Computed values

formula & symmetry & case & theory & result & lab value \\
\hline
Fe$_2$Pt$_3$PdNi$_2$ & Pmm2 & - & EAM (force field) & lowest ω$_{opt}$(Γ) (< 0 if imaginary) 88.58 cm^-1 & - \\
Ge$_5$Si & P3m1 & (11-20) biaxial strain, ε = +2.25% & MACE-MPA-0 (machine-learned potential) & lowest ω$_{opt}$(Γ) (< 0 if imaginary) 63.19 cm^-1 & - \\
CdSnO3 & R32 & - & DFT (PBE) & lowest ω$_{opt}$(Γ) (< 0 if imaginary) 73.99 cm^-1 & - \\
ordered Mg$_{0.25}$Cd$_{0.25}$Hg$_{0.5}$Te & Pmm2 & - & PET-MAD-S 1.6 (machine-learned potential) & lowest ω$_{opt}$(Γ) (< 0 if imaginary) 18.08 cm^-1 & - \\
zinc-blende germanium carbide & F-43m & [111] axis strained uniaxially by +2.4% & PET-OMAD-S (machine-learned potential) & lowest ω$_{opt}$(Γ) (< 0 if imaginary) 625.3 cm^-1 & - \\
Sr$_2$NbSnO$_6$ & I4/m & - & MACE-MPA-0 (machine-learned potential) & lowest ω$_{opt}$(Γ) (< 0 if imaginary) -80.49 cm^-1 & - \\
orthorhombic sodium fluoroborate & - & - & r2SCAN meta-GGA & lowest ω$_{opt}$(Γ) (< 0 if imaginary) 40.54 cm^-1; relative permittivity ε$_r$ (electronic contribution, averaged over directions) 1.757; n$_∞$ (orientational average) 1.325 & refractive index = 1.301 (at 589 nm, middle principal value) \\
RbCl & P63/mmc & - & PET-MAD-S 1.6 (machine-learned potential) & lowest ω$_{opt}$(Γ) (< 0 if imaginary) 43.49 cm^-1 & - \\
Li$_2$NaAs & Fm-3m & - & PW91 & lowest ω$_{opt}$(Γ) (< 0 if imaginary) 145.9 cm^-1 & - \\
ordered ZnSe$_{0.4}$Te$_{0.6}$ & I-4m2 & - & PET-OMat-S+D3(BJ) (machine-learned potential) & lowest ω$_{opt}$(Γ) (< 0 if imaginary) 40.93 cm^-1 & - \\
CoAgZn$_2$ & P4/mmm & - & PET-MAD-S 1.6 (machine-learned potential) & lowest ω$_{opt}$(Γ) (< 0 if imaginary) 92.13 cm^-1 & - \\
AlH$_2$F & P4/mmm & - & DFT (PBEsol) & lowest ω$_{opt}$(Γ) (< 0 if imaginary) 220.8 cm^-1 & - \\
cubic PbTiO3 & Pm-3m & started as Pmmm & DFT (PBEsol) & lowest ω$_{opt}$(Γ) (< 0 if imaginary) -148.7 cm^-1 & - \\
NiH & P42/mmc & - & PET-OMAD-S (machine-learned potential) & lowest ω$_{opt}$(Γ) (< 0 if imaginary) 26.75 cm^-1 & - \\
Au$_3$Cu & Pm-3m & biaxially strained by +1.5% in the (001) plane, cell otherwise fixed & PET-OMat-S (machine-learned potential) & lowest ω$_{opt}$(Γ) (< 0 if imaginary) 66.80 cm^-1 & - \\
InGaAlAs$_3$ & P3m1 & - & DFT (PBE) & lowest ω$_{opt}$(Γ) (< 0 if imaginary) 44.81 cm^-1 & - \\
ordered Mg$_{0.5}$Cd$_{0.25}$Zn$_{0.25}$O & P4/mmm & - & DFT (PBEsol) & lowest ω$_{opt}$(Γ) (< 0 if imaginary) 110.0 cm^-1 & - \\
K$_{10}$N$_3$Br & P-6m2 & - & PW91 & lowest ω$_{opt}$(Γ) (< 0 if imaginary) -39.10 cm^-1 & - \\
silicon-XII & - & (0001) biaxial strain, ε = -1% & r2SCAN meta-GGA & lowest ω$_{opt}$(Γ) (< 0 if imaginary) 147.6 cm^-1 & - \\
LaGa2 & P6/mmm & -1.5% biaxial strain in the (0001) plane & PET-OMat-S (machine-learned potential) & lowest ω$_{opt}$(Γ) (< 0 if imaginary) 54.27 cm^-1 & - \\
WReO$_6$ & - & two-dimensional crystal & DFT (PBEsol) & lowest ω$_{opt}$(Γ) (< 0 if imaginary) 56.85 cm^-1 & - \\
WAg & Cmmm & - & PET-OMat-S (machine-learned potential) & lowest ω$_{opt}$(Γ) (< 0 if imaginary) -56.96 cm^-1 & - \\
ordered CsI$_{0.5}$Br$_{0.5}$ & Fm-3m & (001) biaxial strain, ε = -0.8% & SevenNet-0 (machine-learned potential) & lowest ω$_{opt}$(Γ) (< 0 if imaginary) -31.72 cm^-1 & - \\
ordered Ba$_3$Ge$_{0.5}$Sn$_{0.5}$O & P4/mmm & - & SevenNet-0 (machine-learned potential) & lowest ω$_{opt}$(Γ) (< 0 if imaginary) 29.27 cm^-1 & - \\
YLuAl₄C₄ & P4/m, No. 83 & - & PET-MAD-S 1.6 (machine-learned potential) & lowest ω$_{opt}$(Γ) (< 0 if imaginary) -98.25 cm^-1 & - \\
rock-salt sodium hydride & - & [001] axis strained uniaxially by +2.4% & PBE+D3(BJ) & lowest ω$_{opt}$(Γ) (< 0 if imaginary) 472.3 cm^-1; relative permittivity ε$_r$ (electronic contribution, averaged over directions) 3.138; n$_∞$ (orientational average) 1.772; birefringence n$_∥$ − n$_⊥$ relative to the optic axis 0.015 & unstrained NaH (Fm-3m): refractive index = 1.47 (at 589 nm, 298 K) \\
2H-copper indium oxide & P6$_3$/mmc & sheared by +1.2% between the [11-20] and [0001] axes & vdW-DF-cx & lowest ω$_{opt}$(Γ) (< 0 if imaginary) 33.58 cm^-1 & - \\
ordered InSe$_{0.5}$S$_{0.5}$ & R3m & - & PBE+D3 & lowest ω$_{opt}$(Γ) (< 0 if imaginary) 42.74 cm^-1 & - \\
Hf3S5Te & - & sheet, +3% biaxial strain in its plane & DFT (PBE) & lowest ω$_{opt}$(Γ) (< 0 if imaginary) 51.36 cm^-1 & - \\
2H-SnS2 & P-3m1 & -1% uniaxial strain along [11-20] & PBE+D3(BJ) & lowest ω$_{opt}$(Γ) (< 0 if imaginary) 198.3 cm^-1; relative permittivity ε$_r$ (electronic contribution, averaged over directions) 8.297; n$_∞$ (orientational average) 2.881 & unstrained SnS2 (P-3m1): electronic permittivity = 7.6 (in the basal plane, infrared reflectivity), refractive index = 2.85 (at 589 nm, middle principal value) \\
NbNiSi & F-43m & - & MACE-MPA-0 (machine-learned potential) & lowest ω$_{opt}$(Γ) (< 0 if imaginary) 210.1 cm^-1 & - \\
AuInO$_2$ & P6$_3$/mmc & - & MACE-MPA-0 (machine-learned potential) & lowest ω$_{opt}$(Γ) (< 0 if imaginary) 44.01 cm^-1 & - \\